Q: What does r2SCAN give for Pt on Pd's site in Pd2Si (P-62m) (the lowest of the inequivalent sites)?
A: The QTAIM atomic charge q(Pt) is -1.20 e, the μ(Pt) is 0 μB, the V_rel is 0.8 Å3, the closest Pt-Si contact is 2.39 Å and the closest Pt-Pd contact is 2.84 Å.

Task: estimate the r2SCAN result for interstitial Pt diffusion in ZrSi2 (zirconium disilicide) (#63) (axis convention c < a < b).
Answer: platinum Bader net charge in the minimum-energy state -2.70 e, μ(Pt) in the lowest-energy state 0 μB, relaxation volume Ω_rel of the lowest-energy state 19.1 Å3, minimum Pt-Si distance in the ground state 2.34 Å and minimum Pt-Zr distance in the ground state 2.95 Å

Task: estimate the r2SCAN on r2SCAN+rVV10 geometries result for a surface Pt atom (bonded to 9 Pt, and to C of the adsorbate; 0.1 Å above the adsorbate-free surface's top heavy atom; one of 2 alike) beside the adsorbed product of the step Ni(CO)4 → Ni(CO)3* + CO* on bare Pt(111) (coverage 0.94 per nm²) (remark: the program warned about the relaxation's electronic state; the product may have lower forms).
Answer: Bader charge on Pt in the ground state 0.04 e and Q_Bader of Pt (final state, incl. core-hole charge) 0.10 e

Q: What does r2SCAN give for Pt substituting for Mo in MoP (molybdenum monophosphide) (#187)?
A: The QTAIM atomic charge q(Pt) is -0.32 e, the μ(Pt) is 0 μB, the V_rel is 3.1 Å3, the closest Pt-P contact is 2.39 Å and the closest Pt-Mo contact is 2.98 Å.

Q: What does r2SCAN give for Pt diffusion via vacancies in RhSi (rhodium monosilicide) (#62) (Rh-site species + V_Rh pair, cell setting with b < a < c)?
A: The platinum Bader net charge in the minimum-energy state is -1.50 e, the μ(Pt) in the lowest-energy state is 0 μB, the relaxation volume Ω_rel of the lowest-energy state is -2.9 Å3, the minimum Pt-Si distance in the ground state is 2.39 Å and the minimum Pt-Rh distance in the ground state is 2.88 Å.

Q: What does r2SCAN give for interstitial Pt diffusion in Ta2C (ditantalum carbide) (#164)?
A: The net Bader charge of the Pt atom in the transition state is -1.94 e, the Pt magnetic moment at the saddle point is 0 μB, the relaxation volume at the saddle point is 24.6 Å3 and the nearest platinum-tantalum distance at the transition state is 2.36 Å.

Task: estimate the r2SCAN result for Pt diffusion via vacancies in Mo2C (molybdenum hemicarbide) (#60) (on the Mo site, paired with a V_Mo, axes a < c < b).
Answer: net Bader charge of the Pt atom in the transition state -0.33 e, Pt magnetic moment at the saddle point 0 μB, relaxation volume at the saddle point -1.9 Å3 and nearest platinum-carbon distance at the transition state 2.11 Å

Q: What does r2SCAN give for Pt diffusion via vacancies in MoC (molybdenum monocarbide) (#187) (substitutional on the Mo site, paired with V_Mo)?
A: The net Bader charge of the Pt atom in the transition state is 0.16 e, the Pt magnetic moment at the saddle point is 0 μB, the relaxation volume at the saddle point is 1.3 Å3, the nearest platinum-carbon distance at the transition state is 2.22 Å and the nearest platinum-molybdenum distance at the transition state is 2.83 Å.